Simulation summary

thermal ALD of CoSi with CoCp(CO)2 as the cobalt precursor, followed by SiHCl3 and finally H2, on the Co/Si termination of CoSi(100), doses: 10 Pa for 2 s then 100 Pa for 10 s then 100 Pa for 10 s, with 5 s purges; a mean-field microkinetic model on r²SCAN+rVV10//rev-vdW-DF2 (worse than guessing on published processes) (remark: this model missed its lab check; growth from the precursor alone may be false; the model has no sink for the precursor's carbon, so any that stays limits growth; some by-products' volatility is assumed; the slab's lower magnetic state isn't used; self-limited growth, with solid SiC favoured); net Co atom uptake per ALD cycle at 400 °C 0.82 atoms/nm²; net Si atom uptake per ALD cycle at 400 °C 0.83 atoms/nm²
thermal ALD of CoSi2 on Si-terminated CoSi2(111) from Co(acac)2, then SiH2I2, doses: 10 Pa for 2 s then 100 Pa for 10 s, with 5 s purges, acac: acetylacetonate; a mean-field microkinetic model on rev-vdW-DF2 (worse than guessing on published processes) (remark: this model missed its lab check; growth from the precursor alone may be false; the model has no sink for the precursor's carbon, so any that stays limits growth; saturation is unsure, as dense layers rebuild the surface; no growth of CoSi2, with solid SiO2 favoured; that may be false, as this functional puts deposition too far uphill); net Co atom uptake per ALD cycle at 100 °C 0.00 atoms/nm²; net Si atom uptake per ALD cycle at 100 °C 0.00 atoms/nm²; net Co atom uptake per ALD cycle at 300 °C 0.00 atoms/nm²; net Si atom uptake per ALD cycle at 300 °C 0.00 atoms/nm²; net Co atom uptake per ALD cycle at 400 °C 0.015 atoms/nm²; net Si atom uptake per ALD cycle at 400 °C 0.031 atoms/nm²